{"formula": "reaction [GaF2(H2O)4]⁺(aq) ⇌ [GaF2(OH)(H2O)3](aq) + H⁺(aq)", "xc": "DLPNO-CCSD(T)/CBS//B3LYP-D4 plus ωB97M-V/SMD solvation with no outer waters and a literature proton hydration energy", "remark": "the same calculation in ωB97M-V/SMD missed its lab check; the method's mean absolute error on like measurements is 4.4 log units", "acidity constant pK_a at 25 °C": 4.6}
{"formula": "SiN(CH3)2* on tetragonal MoSi2(110) (Mo/Si termination)", "xc": "r²SCAN+rVV10//rev-vdW-DF2", "remark": "the same calculation in rev-vdW-DF2 missed its lab check", "energy of formation from CH4(g), NH3(g), SiH4(g) and H2(g) [eV]": 0.80}